Relaxed structures from a DFT study of these cases:
- an O vacancy with added H and OH near the interface of nitrided SiO2 on the polar faces of 4H-SiC
- an O vacancy near the interface of nitrided SiO2 on the polar faces of 4H-SiC

They can include metastable forms and reference structures, such as a clean host or a free molecule. Learned potentials proposed many of the starting structures, and made any amorphous part.

A periodic cell (C83H5N13O62Si122), relaxed in r2SCAN:
285
Lattice="11.0972 0 0 -0.4268 11.089 0 -0.4669 -0.38 26.8402" pbc="T T T"
C 7.987 0.705 0.548
C 2.03 2.059 0.715
C 3.289 7.288 0.694
C 0.211 7.948 0.685
C 10.133 2.939 0.799
C 6.342 6.515 0.754
N 5.007 1.378 0.925
C 1.219 5.058 0.867
N 8.376 8.787 0.886
N 5.407 9.566 0.866
N 2.452 10.25 0.942
N 10.545 10.971 0.898
N 7.097 3.608 0.972
N 4.195 4.284 0.972
N 9.253 5.823 1.005
Si 9.731 1.135 1.31
Si 5.029 7.853 1.28
Si 1.996 8.551 1.332
Si 10.048 9.289 1.294
Si 7.105 10.008 1.254
Si 1.579 0.324 1.361
Si 6.682 1.903 1.354
Si 3.76 2.589 1.363
Si 0.767 3.332 1.427
Si 8.779 4.135 1.431
Si 5.844 4.777 1.436
Si 2.947 5.515 1.427
Si 8.051 7.076 1.401
Si 4.141 10.758 1.362
Si -0.156 6.249 1.466
C 1.579 0.379 3.25
C 9.685 1.134 3.214
C 6.711 1.857 3.244
C 4.995 7.773 3.197
C 1.994 8.497 3.228
C 10.127 9.239 3.208
C 7.13 10.029 3.184
C 4.143 10.734 3.249
C 3.714 2.591 3.259
C 0.747 3.334 3.293
C 8.833 4.088 3.298
C 5.857 4.828 3.302
C 2.884 5.564 3.294
C -0.118 6.288 3.316
C 7.981 7.057 3.276
Si 8.839 10.487 3.845
Si 6.278 0.14 3.878
Si 3.288 0.87 3.891
Si 0.301 1.605 3.885
Si 8.408 2.353 3.889
Si 5.427 3.089 3.899
Si 2.455 3.829 3.913
Si 10.549 4.561 3.921
Si 7.558 5.328 3.92
Si 4.585 6.063 3.904
Si 1.593 6.787 3.906
Si 9.691 7.539 3.903
Si 6.701 8.298 3.858
Si 3.712 9.006 3.862
Si 0.723 9.739 3.872
C 6.276 0.138 5.78
C 3.29 0.874 5.786
C 0.3 1.607 5.777
C 8.413 2.351 5.782
C 5.433 3.093 5.788
C 2.448 3.834 5.796
C 10.55 4.569 5.8
C 7.559 5.325 5.8
C 4.581 6.063 5.791
C 1.589 6.791 5.795
C 9.69 7.538 5.79
C 6.696 8.284 5.767
C 3.712 9.005 5.771
C 0.727 9.737 5.771
C 8.837 10.48 5.752
Si 1.581 0.371 6.397
Si 9.69 1.11 6.393
Si 6.708 1.859 6.414
Si 3.728 2.6 6.41
Si 0.736 3.335 6.407
Si 8.834 4.084 6.404
Si 5.853 4.824 6.418
Si 2.877 5.563 6.412
Si -0.126 6.305 6.406
Si 7.98 7.051 6.413
Si 4.995 7.785 6.413
Si 2.008 8.514 6.417
Si 10.118 9.259 6.408
Si 7.129 9.999 6.403
Si 4.141 10.73 6.41
C 1.583 0.368 8.279
C 9.689 1.106 8.274
C 6.707 1.863 8.306
C 3.733 2.604 8.289
C 0.736 3.338 8.288
C 8.828 4.089 8.277
C 5.849 4.822 8.306
C 2.878 5.563 8.29
C -0.131 6.311 8.282
C 7.982 7.048 8.306
C 4.992 7.779 8.305
C 2.005 8.514 8.316
C 10.12 9.264 8.304
C 7.127 9.997 8.299
C 4.139 10.729 8.309
Si -0.118 -0.102 8.937
Si 7.987 0.631 8.936
Si 4.998 1.369 8.939
Si 2.035 2.081 8.888
Si 10.094 2.839 8.867
Si 7.131 3.593 8.934
Si 4.144 4.329 8.945
Si 1.163 5.097 8.889
Si 9.27 5.807 8.923
Si 6.273 6.547 8.937
Si 3.286 7.281 8.949
Si 0.291 8.025 8.949
Si 8.413 8.775 8.936
Si 5.42 9.497 8.943
Si 2.428 10.238 8.951
C 10.086 2.838 10.717
C -0.113 -0.089 10.847
C 7.988 0.635 10.839
C 4.993 1.37 10.837
C 2.045 2.073 10.751
C 7.138 3.597 10.83
C 1.163 5.109 10.752
C 9.276 5.804 10.819
C 6.276 6.546 10.832
C 8.415 8.783 10.831
C 5.413 9.487 10.844
C 4.146 4.332 10.855
C 3.274 7.273 10.854
C 0.278 8.024 10.86
C 2.42 10.232 10.862
Si 0.731 3.337 11.156
Si 8.867 4.072 11.432
Si 7.997 7.046 11.421
Si 1.589 0.4 11.506
Si 9.706 1.152 11.453
Si 6.701 1.874 11.452
Si 3.705 2.606 11.465
Si 5.866 4.824 11.476
Si 2.843 5.544 11.488
Si -0.122 6.282 11.487
Si 4.979 7.751 11.479
Si 1.983 8.499 11.487
Si 10.116 9.287 11.483
Si 7.119 9.999 11.458
Si 4.135 10.728 11.46
C 0.731 3.33 12.882
C 6.68 1.88 13.329
C 8.903 4.065 13.335
C 8.01 7.053 13.279
C 4.132 10.715 13.347
C 9.721 1.182 13.363
C 3.689 2.62 13.377
C 5.907 4.832 13.392
C 2.822 5.507 13.429
C -0.129 6.262 13.446
C 4.956 7.717 13.392
C 1.967 8.489 13.375
C 10.109 9.324 13.396
C 7.109 10.001 13.353
C 1.593 0.423 13.5
Si 6.254 0.155 13.941
Si 0.357 1.844 13.912
Si 2.209 3.742 13.895
Si -0.381 4.392 13.897
Si 7.669 5.335 13.918
Si 6.694 8.231 13.925
Si 3.684 8.984 13.925
Si 3.336 0.896 14.012
Si 8.399 2.378 13.959
Si 5.426 3.129 13.995
Si 9.674 7.593 13.963
Si 8.796 10.572 13.966
Si 4.55 5.959 14.05
Si 1.565 6.737 14.087
Si 0.72 9.749 14.075
C 0.726 3.311 15.204
H 8.393 2.415 15.44
H 6.7 8.106 15.383
O 7.951 5.463 15.538
O 3.646 0.998 15.634
O 3.505 8.926 15.557
O 8.559 10.79 15.59
N 6.249 0.335 15.681
O 4.554 5.666 15.694
N 9.498 7.792 15.68
N 5.42 3.095 15.76
N 0.75 9.43 15.824
N 1.632 6.797 15.871
Si 5.08 1.46 16.301
H 0.715 3.29 16.293
Si 2.144 8.437 16.304
Si 8.968 6.341 16.446
Si 7.637 -0.215 16.522
Si 5.023 4.488 16.736
O 10.34 5.461 16.715
Si -0.614 8.791 16.705
O 7.039 9.382 17.112
Si 0.601 6.263 17.183
H 6.164 8.995 17.16
O 6.109 5.185 17.729
O 0.032 7.696 17.731
O 7.786 0.8 17.774
O 3.924 3.912 17.825
O 8.198 6.769 17.774
O 2.616 8.429 17.834
O 9.806 9.735 17.83
O 4.908 1.497 17.916
O 1.152 5.659 18.609
Si 6.862 6.343 18.564
Si 4.008 2.579 18.758
O 5.908 7.645 18.802
O 0.269 0.697 18.874
O 2.524 1.993 18.989
Si 10.01 10.499 19.235
Si 7.589 0.379 19.328
Si 2.452 8.857 19.373
O 2.054 10.425 19.366
O 5.982 10.348 19.52
Si 1.722 0.752 19.594
O 8.991 -0.243 19.795
Si 5.505 8.818 19.866
O 7.435 5.78 19.957
Si 0.674 6.375 20.027
O 7.431 1.762 20.146
O 10.135 6.215 20.123
O 1.404 7.842 20.091
O 3.907 8.77 20.061
O 4.649 2.802 20.217
O -0.383 9.825 20.573
Si 8.806 5.527 20.78
O 8.942 3.904 20.929
O 1.437 0.861 21.2
O 6.182 8.387 21.259
Si 7.922 2.716 21.369
O 1.193 5.653 21.388
Si 5.131 2.615 21.746
Si 0.21 10.675 21.846
O 6.547 3.388 21.926
O 5.446 1.075 22.168
O 8.569 6.192 22.225
O 7.61 10.39 22.173
O 8.639 1.819 22.515
Si 6.608 9.196 22.578
O 3.974 3.116 22.742
O 10.527 0.046 22.794
O 1.259 9.894 22.808
Si 8.967 0.313 23.014
Si 1.292 5.783 22.992
O 5.326 9.83 23.319
O 2.343 6.924 23.442
O 1.829 4.374 23.547
Si 7.731 6.615 23.519
O 7.345 8.172 23.543
Si 5.278 0.259 23.557
O 6.399 5.705 23.663
O -0.101 6.127 23.726
O 3.712 0.234 23.867
Si 3.181 3.658 24.032
Si 2.038 10.354 24.161
O 8.6 0.005 24.578
O 4.59 7.312 24.686
O 6.126 0.908 24.797
O 4.2 4.673 24.773
Si 5.296 5.856 24.825
O 8.636 6.494 24.83
Si 2.994 7.521 24.787
O 2.586 9.059 24.933
O 1.508 0.123 25.133
O 2.645 2.531 25.063
Si 10.137 6.041 25.097
O -0.055 2.141 25.207
O 8.275 2.371 25.349
Si 7.594 0.876 25.52
O 10.012 4.458 25.463
Si 1.425 1.647 25.68
Si 9.742 2.905 25.822
O 2.53 6.699 26.117
O -0.281 7.143 26.115
O 6.127 5.859 26.204
H 0.798 4.682 26.617

A periodic cell (C83H5N13O62Si122), relaxed in r2SCAN:
285
Lattice="11.0972 0 0 -0.4268 11.089 0 -0.4669 -0.38 26.8402" pbc="T T T"
C 7.985 0.701 0.545
C 2.027 2.057 0.713
C 3.286 7.287 0.693
C 0.209 7.946 0.683
C 10.13 2.937 0.796
C 6.34 6.513 0.753
N 5.005 1.376 0.923
C 1.216 5.056 0.863
N 8.374 8.785 0.885
N 5.405 9.565 0.865
N 2.45 10.248 0.94
N 10.543 10.969 0.896
N 7.095 3.606 0.97
N 4.193 4.283 0.971
N 9.251 5.822 1.004
Si 9.729 1.133 1.308
Si 5.027 7.852 1.279
Si 1.994 8.549 1.33
Si 10.046 9.287 1.293
Si 7.103 10.006 1.253
Si 1.577 0.323 1.36
Si 6.68 1.901 1.351
Si 3.757 2.587 1.361
Si 0.764 3.33 1.425
Si 8.777 4.134 1.429
Si 5.842 4.775 1.434
Si 2.944 5.513 1.425
Si 8.049 7.074 1.401
Si 4.139 10.757 1.361
Si -0.158 6.248 1.464
C 1.577 0.377 3.249
C 9.683 1.132 3.212
C 6.709 1.856 3.242
C 4.993 7.772 3.196
C 1.992 8.496 3.227
C 10.125 9.238 3.208
C 7.128 10.028 3.183
C 4.141 10.732 3.248
C 3.712 2.59 3.258
C 0.745 3.332 3.291
C 8.831 4.087 3.296
C 5.855 4.827 3.3
C 2.882 5.562 3.293
C -0.12 6.286 3.315
C 7.979 7.056 3.276
Si 8.837 10.486 3.844
Si 6.276 0.139 3.877
Si 3.286 0.869 3.891
Si 0.299 1.603 3.884
Si 8.406 2.352 3.888
Si 5.426 3.088 3.898
Si 2.453 3.828 3.912
Si 10.547 4.56 3.92
Si 7.556 5.327 3.919
Si 4.583 6.062 3.903
Si 1.591 6.786 3.905
Si 9.69 7.538 3.903
Si 6.699 8.297 3.857
Si 3.71 9.005 3.862
Si 0.721 9.738 3.872
C 6.275 0.138 5.779
C 3.289 0.873 5.786
C 0.299 1.607 5.776
C 8.411 2.35 5.782
C 5.431 3.093 5.787
C 2.447 3.834 5.796
C 10.548 4.569 5.8
C 7.557 5.324 5.8
C 4.58 6.063 5.791
C 1.588 6.791 5.795
C 9.688 7.538 5.79
C 6.694 8.283 5.766
C 3.71 9.004 5.77
C 0.726 9.737 5.77
C 8.835 10.48 5.752
Si 1.579 0.371 6.397
Si 9.688 1.109 6.392
Si 6.706 1.859 6.414
Si 3.727 2.6 6.41
Si 0.735 3.335 6.407
Si 8.832 4.083 6.404
Si 5.851 4.824 6.418
Si 2.875 5.563 6.412
Si -0.128 6.304 6.406
Si 7.978 7.051 6.413
Si 4.993 7.784 6.413
Si 2.007 8.514 6.417
Si 10.117 9.259 6.408
Si 7.127 9.999 6.403
Si 4.14 10.73 6.41
C 1.581 0.368 8.28
C 9.688 1.106 8.273
C 6.705 1.863 8.305
C 3.733 2.604 8.29
C 0.735 3.338 8.289
C 8.827 4.089 8.278
C 5.847 4.822 8.307
C 2.876 5.564 8.292
C -0.132 6.311 8.282
C 7.979 7.048 8.305
C 4.991 7.779 8.306
C 2.005 8.514 8.316
C 10.118 9.264 8.304
C 7.125 9.997 8.299
C 4.138 10.73 8.309
Si -0.119 -0.101 8.938
Si 7.986 0.632 8.936
Si 4.998 1.369 8.941
Si 2.034 2.081 8.889
Si 10.093 2.838 8.868
Si 7.129 3.593 8.934
Si 4.143 4.329 8.946
Si 1.162 5.097 8.889
Si 9.268 5.809 8.924
Si 6.271 6.548 8.939
Si 0.291 8.025 8.948
Si 8.411 8.775 8.935
Si 5.418 9.497 8.943
Si 3.285 7.282 8.952
Si 2.427 10.238 8.952
C 10.085 2.837 10.719
C -0.114 -0.088 10.85
C 7.988 0.637 10.838
C 4.994 1.371 10.84
C 2.046 2.072 10.752
C 7.136 3.598 10.83
C 1.163 5.109 10.752
C 9.273 5.808 10.82
C 6.273 6.547 10.836
C 8.413 8.783 10.829
C 5.41 9.487 10.844
C 4.145 4.333 10.856
C 3.275 7.274 10.859
C 0.278 8.023 10.857
C 2.419 10.234 10.863
Si 0.731 3.337 11.157
Si 8.866 4.074 11.427
Si 7.992 7.05 11.428
Si 1.588 0.401 11.509
Si 9.704 1.151 11.459
Si 6.702 1.875 11.456
Si 3.706 2.606 11.469
Si 5.864 4.823 11.477
Si 2.842 5.545 11.49
Si -0.123 6.282 11.486
Si 4.981 7.753 11.488
Si 1.981 8.501 11.489
Si 10.116 9.286 11.479
Si 7.117 10.001 11.451
Si 4.134 10.729 11.462
C 0.734 3.328 12.882
C 6.691 1.882 13.338
C 8.902 4.065 13.324
C 8.002 7.059 13.292
C 7.107 10.005 13.336
C 4.133 10.717 13.346
C 9.717 1.179 13.379
C 3.692 2.621 13.383
C 5.906 4.83 13.395
C 2.821 5.509 13.429
C -0.129 6.26 13.443
C 4.96 7.72 13.412
C 1.964 8.492 13.376
C 10.108 9.32 13.387
C 1.592 0.425 13.504
Si 6.258 0.152 13.944
Si 0.357 1.847 13.922
Si 2.21 3.744 13.898
Si -0.38 4.389 13.896
Si 7.669 5.334 13.911
Si 6.694 8.253 13.946
Si 3.68 8.99 13.932
Si 3.337 0.896 14.015
Si 8.412 2.384 13.958
Si 5.431 3.124 13.997
Si 9.676 7.591 13.957
Si 8.792 10.557 13.963
Si 4.549 5.957 14.054
Si 1.565 6.74 14.087
Si 0.713 9.752 14.076
C 0.735 3.317 15.203
H 6.707 8.22 15.424
O 7.956 5.444 15.536
O 3.649 1.001 15.638
O 8.518 2.394 15.592
O 3.483 8.948 15.559
O 8.547 10.658 15.59
N 6.249 0.296 15.686
O 4.548 5.644 15.695
N 9.501 7.779 15.672
N 5.455 3.077 15.772
N 0.73 9.438 15.828
N 1.63 6.805 15.87
H 7.862 2.897 16.085
Si 5.091 1.43 16.306
H 0.715 3.295 16.292
Si 2.129 8.448 16.305
Si 8.983 6.326 16.433
Si 7.206 10.805 16.539
Si 5.025 4.475 16.737
O 10.351 5.452 16.715
Si -0.631 8.786 16.704
H 6.977 9.475 17.102
Si 0.607 6.265 17.184
O 6.129 5.167 17.718
O 0.026 7.695 17.73
O 7.788 0.76 17.774
O 3.929 3.9 17.825
O 8.21 6.779 17.751
O 2.592 8.441 17.834
O 9.743 9.692 17.843
O 4.918 1.486 17.922
Si 6.877 6.342 18.54
O 1.16 5.661 18.608
O 5.959 7.662 18.748
O 0.306 0.636 18.823
Si 4.013 2.567 18.759
O 2.53 1.98 18.989
Si 10.013 10.48 19.228
Si 7.604 0.382 19.334
Si 2.47 8.848 19.379
O 2.099 10.42 19.417
O 6.019 10.328 19.487
Si 1.732 0.733 19.589
O 9.02 -0.2 19.816
Si 5.53 8.803 19.822
O 7.449 5.776 19.933
Si 0.683 6.372 20.029
O 3.937 8.735 20.034
O 7.423 1.769 20.138
O 10.142 6.214 20.122
O 1.421 7.834 20.1
O 4.651 2.803 20.217
O -0.379 9.803 20.563
Si 8.811 5.525 20.771
O 8.944 3.902 20.924
O 1.4 0.865 21.185
O 6.203 8.375 21.222
Si 7.924 2.716 21.367
O 1.195 5.642 21.388
Si 5.133 2.614 21.746
Si 0.201 10.664 21.836
O 6.55 3.387 21.928
O 5.445 1.072 22.159
O 8.563 6.188 22.215
O 7.588 10.394 22.162
O 8.643 1.813 22.507
Si 6.596 9.186 22.55
O 3.977 3.114 22.744
O 10.515 0.018 22.786
O 1.261 9.897 22.796
Si 8.959 0.303 23.005
Si 1.292 5.776 22.992
O 5.303 9.813 23.279
O 2.341 6.919 23.44
Si 5.274 0.245 23.541
O 1.83 4.369 23.549
Si 7.727 6.615 23.509
O 7.333 8.171 23.525
O 6.398 5.702 23.662
O -0.103 6.12 23.724
O 3.709 0.233 23.859
Si 3.183 3.655 24.034
Si 2.035 10.354 24.153
O 8.601 -0.006 24.571
O 4.588 7.31 24.684
O 6.128 0.881 24.785
O 4.201 4.671 24.774
Si 5.295 5.855 24.824
O 8.636 6.505 24.819
Si 2.991 7.52 24.784
O 2.581 9.058 24.925
O 1.505 0.122 25.125
O 2.647 2.527 25.064
Si 10.132 6.039 25.093
O -0.055 2.144 25.204
O 8.272 2.36 25.344
Si 7.593 0.864 25.514
O 9.997 4.456 25.459
Si 1.423 1.645 25.677
Si 9.737 2.901 25.818
O 2.528 6.7 26.115
O -0.284 7.14 26.113
O 6.127 5.86 26.203
H 0.795 4.681 26.614

A periodic cell (C83H5N13O62Si122, charge +1, net moment 1 μB), relaxed in r2SCAN:
285
Lattice="11.0972 0 0 -0.4268 11.089 0 -0.4669 -0.38 26.8402" pbc="T T T"
C 7.984 0.697 0.541
C 2.026 2.053 0.709
C 6.34 6.51 0.749
C 3.286 7.283 0.688
C 0.209 7.943 0.681
C 10.129 2.934 0.792
N 5.005 1.372 0.919
C 1.215 5.053 0.859
N 8.374 8.781 0.881
N 5.405 9.561 0.861
N 2.45 10.245 0.936
N 10.543 10.966 0.893
N 7.095 3.603 0.966
N 4.193 4.279 0.967
N 9.251 5.819 1.001
Si 7.103 10.002 1.247
Si 9.729 1.13 1.302
Si 6.68 1.898 1.345
Si 5.027 7.848 1.272
Si 1.994 8.546 1.324
Si 10.046 9.284 1.287
Si 1.576 0.319 1.354
Si 3.757 2.583 1.354
Si 0.764 3.327 1.419
Si 8.777 4.131 1.423
Si 5.842 4.772 1.428
Si 2.944 5.51 1.419
Si 8.049 7.071 1.395
Si 4.139 10.753 1.354
Si -0.158 6.245 1.459
C 1.578 0.373 3.245
C 9.684 1.129 3.208
C 6.71 1.852 3.238
C 4.994 7.768 3.192
C 1.993 8.492 3.224
C 10.126 9.234 3.204
C 7.129 10.024 3.18
C 4.142 10.728 3.244
C 3.713 2.586 3.254
C 0.746 3.329 3.287
C 8.832 4.083 3.293
C 5.856 4.823 3.296
C 2.883 5.559 3.289
C -0.119 6.283 3.312
C 7.98 7.052 3.272
Si 6.699 8.293 3.85
Si 8.838 10.482 3.836
Si 6.277 0.135 3.869
Si 3.287 0.864 3.883
Si 0.3 1.6 3.876
Si 8.407 2.348 3.88
Si 5.426 3.085 3.89
Si 2.454 3.824 3.904
Si 10.548 4.556 3.913
Si 7.557 5.324 3.912
Si 4.584 6.058 3.895
Si 1.592 6.782 3.898
Si 9.69 7.534 3.896
Si 3.711 9.001 3.854
Si 0.722 9.734 3.864
C 8.837 10.475 5.748
C 6.276 0.133 5.775
C 3.291 0.869 5.782
C 0.301 1.603 5.772
C 8.412 2.346 5.778
C 5.432 3.089 5.783
C 2.448 3.83 5.791
C 10.55 4.564 5.796
C 7.558 5.32 5.796
C 4.581 6.059 5.787
C 1.589 6.786 5.792
C 9.689 7.533 5.787
C 6.696 8.278 5.763
C 3.712 8.999 5.767
C 0.728 9.732 5.767
Si 1.582 0.366 6.387
Si 9.691 1.105 6.381
Si 6.707 1.855 6.402
Si 3.728 2.596 6.399
Si 0.737 3.331 6.396
Si 8.834 4.08 6.393
Si 5.853 4.82 6.408
Si 2.877 5.559 6.403
Si -0.126 6.3 6.398
Si 7.979 7.046 6.404
Si 4.995 7.78 6.405
Si 2.009 8.509 6.409
Si 10.118 9.254 6.398
Si 7.129 9.994 6.393
Si 4.142 10.725 6.4
C 1.585 0.362 8.275
C 9.691 1.102 8.268
C 6.706 1.859 8.3
C 3.734 2.6 8.285
C 0.738 3.334 8.285
C 8.829 4.085 8.273
C 5.849 4.819 8.304
C 2.879 5.559 8.289
C -0.131 6.306 8.281
C 7.982 7.042 8.305
C 4.994 7.775 8.304
C 2.007 8.508 8.314
C 10.12 9.258 8.301
C 7.128 9.991 8.296
C 4.14 10.724 8.306
Si -0.115 -0.108 8.922
Si 7.988 0.626 8.918
Si 4.997 1.363 8.926
Si 2.036 2.077 8.879
Si 10.096 2.836 8.853
Si 7.131 3.59 8.92
Si 4.145 4.325 8.935
Si 1.165 5.093 8.88
Si 9.27 5.803 8.916
Si 6.273 6.544 8.931
Si 3.289 7.277 8.944
Si 0.294 8.019 8.94
Si 8.414 8.769 8.927
Si 5.421 9.492 8.934
Si 2.43 10.232 8.942
C 2.047 2.067 10.748
C 10.09 2.836 10.711
C 1.167 5.105 10.749
C -0.109 -0.098 10.84
C 7.99 0.632 10.825
C 4.992 1.363 10.832
C 7.138 3.595 10.825
C 9.275 5.8 10.825
C 6.277 6.543 10.836
C 8.417 8.776 10.831
C 5.415 9.483 10.845
C 4.148 4.327 10.853
C 3.28 7.27 10.858
C 0.281 8.017 10.857
C 2.423 10.227 10.863
Si 0.736 3.335 11.147
Si 9.712 1.144 11.416
Si 6.698 1.869 11.418
Si 8.868 4.068 11.411
Si 7.992 7.044 11.424
Si 7.122 9.994 11.441
Si 1.592 0.393 11.494
Si 3.706 2.602 11.455
Si 5.864 4.822 11.468
Si 2.846 5.541 11.482
Si -0.118 6.276 11.479
Si 4.988 7.749 11.484
Si 1.987 8.493 11.483
Si 10.121 9.277 11.469
Si 4.138 10.722 11.454
C 0.737 3.328 12.876
C 9.728 1.174 13.345
C 6.685 1.879 13.311
C 8.01 7.047 13.297
C 7.117 10.013 13.342
C 3.693 2.612 13.377
C 8.904 4.053 13.352
C 5.906 4.831 13.394
C 2.826 5.503 13.428
C -0.128 6.253 13.445
C 4.962 7.717 13.419
C 1.968 8.484 13.374
C 10.114 9.312 13.39
C 4.134 10.71 13.353
C 1.592 0.416 13.497
Si 8.406 2.36 13.82
Si 6.25 0.148 13.928
Si 0.374 1.843 13.905
Si 2.216 3.742 13.89
Si -0.363 4.388 13.9
Si 7.659 5.334 13.919
Si 6.702 8.252 13.948
Si 3.681 8.979 13.935
Si 8.811 10.551 13.926
Si 3.332 0.889 14.005
Si 5.421 3.132 13.986
Si 9.68 7.581 13.961
Si 4.548 5.96 14.057
Si 1.568 6.732 14.088
Si 0.723 9.74 14.076
C 0.736 3.304 15.202
O 7.971 5.399 15.548
O 3.634 0.983 15.634
O 8.381 2.217 15.619
O 3.491 8.941 15.562
O 8.58 10.807 15.571
N 6.285 0.402 15.684
O 4.546 5.662 15.699
N 9.486 7.783 15.675
N 5.44 3.096 15.764
N 0.742 9.42 15.824
N 1.629 6.789 15.869
H 7.937 2.973 16.05
Si 7.867 0.63 16.252
Si 5.042 1.467 16.305
H 0.728 3.28 16.291
Si 2.14 8.428 16.307
Si 8.975 6.327 16.444
Si 5.005 4.491 16.743
O 10.343 5.447 16.716
Si -0.613 8.771 16.704
H 6.645 9.221 16.856
H 7.345 9.139 17.087
Si 0.611 6.25 17.191
O 6.13 5.141 17.721
O 8.181 6.779 17.747
O 0.023 7.679 17.73
O 7.868 0.886 17.801
O 3.902 3.908 17.815
O 2.6 8.401 17.833
O 9.76 9.699 17.815
O 4.906 1.509 17.917
O 1.159 5.645 18.61
Si 6.854 6.33 18.551
O 5.899 7.623 18.747
O 0.254 0.66 18.836
Si 3.984 2.579 18.764
O 2.504 1.977 18.959
Si 10.004 10.463 19.223
Si 7.589 0.362 19.324
O 5.998 10.319 19.347
O 2.042 10.41 19.342
Si 2.447 8.845 19.369
Si 1.704 0.733 19.57
Si 5.503 8.812 19.784
O 8.552 10.807 19.769
O 7.441 5.778 19.937
Si 0.677 6.358 20.036
O 3.914 8.78 20.03
O 10.137 6.194 20.11
O 1.408 7.827 20.093
O 7.407 1.724 20.157
O 4.623 2.803 20.216
O -0.389 9.803 20.558
Si 8.807 5.504 20.767
O 8.926 3.876 20.88
O 1.414 0.85 21.17
O 6.211 8.431 21.173
Si 7.91 2.703 21.367
O 1.191 5.635 21.392
Si 5.116 2.611 21.748
Si 0.202 10.662 21.834
O 6.535 3.383 21.908
O 5.432 1.068 22.152
O 8.57 6.141 22.219
O 7.588 10.418 22.15
O 8.64 1.825 22.514
Si 6.602 9.2 22.526
O 3.965 3.115 22.742
O 10.515 0.035 22.77
O 1.255 9.891 22.793
Si 8.96 0.314 23.009
Si 1.289 5.774 23
O 5.309 9.809 23.267
O 2.345 6.915 23.435
Si 5.271 0.238 23.538
Si 7.728 6.606 23.5
O 7.346 8.163 23.468
O 1.821 4.366 23.557
O 6.394 5.702 23.656
O -0.106 6.125 23.723
O 3.707 0.221 23.856
Si 3.177 3.654 24.039
Si 2.03 10.347 24.153
O 8.603 -0.009 24.57
O 4.588 7.31 24.683
O 6.129 0.876 24.776
O 4.2 4.67 24.772
Si 5.294 5.854 24.822
O 8.632 6.519 24.814
Si 2.991 7.516 24.782
O 2.573 9.051 24.924
O 1.498 0.12 25.119
O 2.648 2.521 25.064
Si 10.126 6.042 25.091
O -0.057 2.146 25.199
O 8.27 2.357 25.34
Si 7.592 0.86 25.512
O 9.987 4.458 25.453
Si 1.42 1.642 25.674
Si 9.734 2.902 25.813
O 2.528 6.693 26.111
O -0.285 7.138 26.112
O 6.13 5.856 26.199
H 0.793 4.678 26.609
